With M06-HF, we obtain for AlNaPoTe (space group Ima2, no. 46) a calculated band gap of 6.31 eV.